Q: What does HSE06@PBE give for Ag2Na2Cl3Br in Pmm2 (under +2.4% of biaxial strain in the (001) plane (on the ordered crystal's own axes))?
A: The computed largest energy gap near the Fermi level is 3.606 eV and the computed E_LUMO − E_HOMO is 3.606 eV.

Q: What does DFT (PBE) give for a neutral vacancy on the Ta sublattice in M'-type O4TaY (cell size N_atoms = 24)?
A: The total spin magnetic moment of the cell is 5 μB and the highest spin moment of any atom is 0.852 μB.

Q: What does PBE+D3 give for a free-standing 2D crystal of ordered In0.5Ga0.5Se in P63mc (layer count 1) (remark: doubtful)?
A: The ionization energy is 5.86 eV.

Q: What does HSEsol give for cuprite Cu2O(111) (9.8 Å thick film)?
A: The EA is 3.93 eV.
Experiment gives Cu2O (cuprite, Pn-3m) an electron affinity of 3.1 eV (300 K, approximate value).

Task: estimate the PET-OMat-S (machine-learned potential) result for AlInPSb in R3m.
Answer: atomic volume 28.2 Å³ per atom

Task: estimate the DFT (PBEsol) result for Al3AsGaIn2Sb5 in Cm.
Answer: formation energy from the elements -0.12 eV/atom

Q: What does PBE+D3(BJ) give for a free-standing 2D crystal of GaSbSe2Te in Cm (layer count 1) (remark: doubtful)?
A: The ionization energy is 4.75 eV.

Q: What does DFT (r2SCAN) give for a P substitutional on S (next to 3 W) in NbS4W in P-6m2 (1 of 16 replaced) (remark: doubtful)?
A: The D(E) averaged from about 0.4 eV below to about 0.4 eV above EF is 0.452 states/eV per atom.

Task: estimate the DFT-LDA result for the (100) surface of LaNiBN in P4/nmm (7.4 Å film).
Answer: D(E) averaged from about 0.2 eV below to about 0.2 eV above EF 0.454 states/eV per atom

Q: What does DFT (PBE) give for ordered InP0.5Sb0.5(11-20) in R3m (8.9 Å thick film)?
A: The surface energy σ is 0.35 J/m^2.

Q: What does DFT (PBEsol) give for Co2Ta in R-3m (with +1% equibiaxial strain applied parallel to (111))?
A: The length of lattice vector a is 4.739 Å and the c is 11.44 Å.

Q: What does DFT (PBE) give for the (11-20) surface of WN in P63mc (8.7 Å film)?
A: The work function φ is 4.10 eV.
When WN (phase not stated) is measured, the work function is 5 eV (capacitor top electrode material).

Task: estimate the DFT (PBE) result for pseudobrookite-type O5Ti3(001) (9.9 Å thick film) (remark: doubtful: it includes the strain energy of another functional's geometry).
Answer: surface energy σ 1.03 J/m^2

Task: estimate the DFT (PBEsol) result for the (0001) surface of Au2Cu in P-3m1 (19.9 Å film).
Answer: surface energy σ 0.83 J/m^2

Q: What does DFT-LDA give for a Si substitutional on N in InN (12.5% Si-doped)?
A: The length of lattice vector a is 3.574 Å, the c is 5.910 Å, the average distance from the dopant site to its 4 nearest neighbors is 2.429 Å and the relative change in mean atomic volume is 7.613 %.

Task: estimate the DFT (r2SCAN) result for Al4Co3Mn4NiSi4 in P-43m (remark: doubtful).
Answer: D(E) averaged from about 0.4 eV below to about 0.4 eV above EF 0.448 states/eV per atom

Q: What does HSE06@PBE give for the (100) surface of GeSiO4 in Pmn21 (5.6 Å film)?
A: The computed Eg is 4.77 eV.

Task: estimate the DFT (PBEsol) result for ordered Cd0.5Hg0.5Te(11-20) in P3m1 (4.6 Å thick film).
Answer: EA 3.42 eV

Q: What does DFT (PBE) give for Al2O6ScY in R32?
A: The atomic volume is 10.0 Å³ per atom.

Task: estimate the PET-OMAD-S (machine-learned potential) result for ordered Ga0.75Al0.25As(11-20) in R3m (4.0 Å thick film).
Answer: surface energy σ 0.59 J/m^2

Task: estimate the DFT (PBE) result for a neutral C interstitial in hP12-WB2 in P63/mmc (48-atom cell).
Answer: max. displacement of host atoms 0.771 Å

Q: What does r2SCAN+D3(BJ) give for a neutral Sn vacancy in Zn2SnGeO6 in R3 (40-atom cell, from the pure elements) (remark: doubtful: it includes the strain energy of another functional's geometry)?
A: The formation energy E_f is 10.60 eV.

Q: What does PBEsol+D3 give for a neutral vacancy on the Zn sublattice in Na2S2Zn in Ibam (cell size N_atoms = 30) (remark: doubtful: the moment doesn't fit the electron count, so bands are partly filled on this k-mesh)?
A: The total spin magnetic moment of the cell is 1.527 μB and the highest spin moment of any atom is 0.148 μB.

Q: What does SevenNet-l3i5 (machine-learned potential) give for AsInSr in P3m1?
A: The Hill shear modulus is 13.11 GPa, the polycrystalline Young's modulus (Hill) is 34.30 GPa, the elastic constant C11 is 56.83 GPa, the elastic constant C12 is 23.94 GPa, the elastic constant C13 is 20.68 GPa and the elastic constant C33 is 34.56 GPa.

Q: What does DFT (PBEsol) give for a (11-20) film of ScInN2 (about 8 Å thick ({110} on the underlying cubic axes), with Sb for the outermost N)?
A: The D(E) averaged from about 0.2 eV below to about 0.2 eV above EF is 0.340 states/eV per atom.

Q: What does DFT (PBE) give for a neutral S self-interstitial in pyrite-type CuS2 (cell size N_atoms = 24)?
A: The max. displacement of host atoms is 0.925 Å.

Task: estimate the DFT (PBEsol) result for a Te substitutional on Sb in CuPt-ordered InAs0.5Sb0.5 (1 of 7 replaced).
Answer: energy of substitution -0.12 eV

Task: estimate the AM05 result for a (001) film of Zr2N2O (about 8 Å thick (on the ordered crystal's own axes)).
Answer: ionization energy 5.22 eV

Q: What does RPBE+D3 give for Li2Sn5(100) in P4/mbm (15.2 Å thick film)?
A: The D(E) averaged from about 0.2 eV below to about 0.2 eV above EF is 0.342 states/eV per atom.

Task: estimate the HSE06@PBE result for a free-standing 2D crystal of HfSSe in P21/m (2-layer).
Answer: computed min. direct gap 1.679 eV

Task: estimate the DFT (PBEsol) result for a C substitutional on As in CuPt-ordered GaP0.5As0.5 in R3m (1 of 7 replaced).
Answer: length of lattice vector a 3.858 Å, c 19.00 Å, average distance from the dopant site to its 4 nearest neighbors 2.008 Å and relative change in mean atomic volume -4.464 %

Task: estimate the DFT (PBE) result for Au substituting for Pt (site 2 of 4) in TiPtSi2 in Pm (1 in 8).
Answer: D(E) averaged from about 0.4 eV below to about 0.4 eV above EF 0.575 states/eV per atom